Formula	System	Theory	Remark	Thermochemical threshold energy at 0 K [eV]
gas-phase electron-impact dissociative ionization NbOBr2 + e⁻ → O⁺ + NbBr2 + 2e⁻	-	PBE0-D3(BJ)//ωB97X-D3(BJ)	not checked against measurements	20.96
electron-impact ion-pair formation from gas-phase AlH(OSiH3) giving Al(OSiH3)⁺ and H⁻	-	CCSD(T)//ωB97X-D3(BJ)	not checked against measurements	9.60
gas-phase dissociative electron attachment e⁻ + PEt → P + C2H5⁻	-	B2GP-PLYP-D3(BJ)//ωB97X-D3(BJ)	not checked against measurements	2.88
gas-phase dissociative ionization e⁻ + SiMe(vinyl) → Si(vinyl)⁺ + CH3 + 2 e⁻	-	PBE0-D3(BJ)//ωB97X-D3(BJ)	not checked against measurements	9.90
the gas-phase dissociative ionization e⁻ + GaMe2I → GaMe2 + I⁺ + 2 e⁻	-	ωB97M-V//ωB97X-D3(BJ)	not checked against measurements	13.68
dissociative electron ionisation of an isolated SiHClBr molecule into SiClBr⁺, atomic hydrogen and 2 outgoing electrons	-	CCSD(T)//ωB97X-D3(BJ)	not checked against measurements	11.43
electron-impact ion-pair formation from gas-phase CrOF3 giving CrOF2⁺ and F⁻	-	CCSD(T)//ωB97X-D3(BJ)	not checked against measurements; some of this molecule's thresholds have a large triples correction; spin-contaminated	11.52
the gas-phase ion-pair formation e⁻ + CF2 → CF⁺ + F⁻ + e⁻	-	ωB97M-V//ωB97X-D3(BJ)	not checked against measurements	11.13
electron-impact ion-pair formation from gas-phase MoHF4 giving MoF4⁺ and H⁻	-	r2SCAN-D4//ωB97X-D3(BJ)	not checked against measurements	10.45
gas-phase electron-impact dissociative ionization Zn(OAc) + e⁻ → OAc⁺ (rearranged) + Zn + 2e⁻	-	B2GP-PLYP-D3(BJ)//ωB97X-D3(BJ)	not checked against measurements	9.68
the gas-phase dissociative ionization e⁻ + MoCpH(CO)2 → MoH(CO)2 + Cp⁺ + 2 e⁻	-	ωB97M-V//ωB97X-D3(BJ)	not checked against measurements; a ground state's spin is unsure	12.67
gas-phase dissociative ionization e⁻ + Mo(NtBu)2(NH2) → Mo(NtBu)2⁺ + NH2 + 2 e⁻	-	ωB97M-V//ωB97X-D3(BJ)	not checked against measurements	10.33
electron-impact ion-pair formation from gas-phase InFI2 giving InFI⁺ and I⁻	-	B2GP-PLYP-D3(BJ)//ωB97X-D3(BJ)	not checked against measurements	7.69
gas-phase ion-pair formation e⁻ + AsEt3 → AsEt2⁻ + C2H5⁺ + e⁻	-	r2SCAN-D4//ωB97X-D3(BJ)	not checked against measurements	9.92
gas-phase electron-impact dissociative ionization SnCl3(OCH2CF3) + e⁻ → Cl⁺ + SnCl2(OCH2CF3) + 2e⁻	-	PBE0-D3(BJ)//ωB97X-D3(BJ)	not checked against measurements	16.42
gas-phase dissociative electron attachment e⁻ + ZnCl(acac) → ZnCl + acac⁻	acac: acetylacetonato	r2SCAN-D4//ωB97X-D3(BJ)	not checked against measurements	1.36
SbF⁻ formation by electron attachment to gas-phase SbOF with loss of a neutral oxygen atom	-	B2GP-PLYP-D3(BJ)//ωB97X-D3(BJ)	not checked against measurements	3.53
GeF2(NH2)⁻ formation by electron attachment to gas-phase GeF3(NH2) with loss of a neutral fluorine atom	-	ωB97M-V//ωB97X-D3(BJ)	not checked against measurements	2.46
gas-phase dissociative ionization e⁻ + Ru(allyl)Cl(CO)2 → Ru(allyl)Cl(CO) + CO⁺ + 2 e⁻	-	B2GP-PLYP-D3(BJ)//ωB97X-D3(BJ)	not checked against measurements	15.24
Br⁻ production by DEA to gas-phase NbOBr2 with NbOBr as the neutral fragment	-	ωB97M-V//ωB97X-D3(BJ)	not checked against measurements	0.82
the gas-phase dissociative ionization e⁻ + SnCl3(OPh) → SnCl3 + OPh⁺ + 2 e⁻	-	PBE0-D3(BJ)//ωB97X-D3(BJ)	not checked against measurements	10.88
gas-phase dissociative ionization e⁻ + InH(OiPr) → In(OiPr) + H⁺ + 2 e⁻	-	r2SCAN-D4//ωB97X-D3(BJ)	not checked against measurements	14.64
the gas-phase dissociative electron attachment e⁻ + Ti(OH) → Ti⁻ + OH	-	CCSD(T)//ωB97X-D3(BJ)	not checked against measurements; a ground state's spin is unsure	4.46
CH2⁻ formation by electron attachment to gas-phase H2CS with loss of a neutral sulfur atom	-	CCSD(T)//ωB97X-D3(BJ)	not checked against measurements	4.91